Simulation summary

Crystal, Space group, System, Theory, Remark, Calculated energy gap [eV], lab value
B2PN, -, "free-standing 2D crystal, under an in-plane biaxial strain of -3%", HSE03, -, 2.21, -
CuGeSb2S5, P3m1, -, PBE, -, 0.00, -
MoS2, -, "sheet, +4.5% biaxial strain in its plane", LDA, -, 0.90, -
SnKF3, Pm-3m, -, PBEsol, -, 1.49, -
AlYN2, P4/mmm, -, GW (G₀W₀@PBE), -, 0.91, -
Ga3P2As, Cc, -, PBEsol, -, 1.34, -
W3Ge2Si4, C2/m, -, PBEsol, -, 0.00, -
LaB3O6, C2, -, GW (G₀W₀@PBE), doubtful, 9.98, -
La2InFeO6, R-3, -, LDA, -, 0.49, -
In3P2As, Cm, ordered Cm structure with 39% unlike-atom pairs, PBEsol+D3, -, 0.37, -
SrTiO3, R3m, -, GW (G₀W₀@PBE), -, 3.53, SrTiO3 (Pm-3m): band gap = 3.2 eV (bulk)
L12 Ni3Ge, -, -, revTPSS, -, 0.00, -
beta-MoB2, R-3m, -, PBE, -, 0.00, "MoB2 (hexagonal, P6/mmm): band gap = 0 eV (metallic, no gap)"
ZrSnGe2O8, Cmmm, -, SCAN, -, 2.40, -
ordered Ge0.5Sn0.5O2, P-6m2, -, LAK, -, 3.09, -
Ge3Br2I4, P-3m1, "(0001) biaxial strain, ε∥ = +2%, ε⊥ = 0", LDA, -, 1.05, -